{"compound": "Mn1 Rh3", "space_group": "Pmmn", "method": "DFT-r2SCAN", "mean Bader basin volume (Mn) [Å³]": 9.9, "mean Bader basin volume (Rh) [Å³]": 15.0}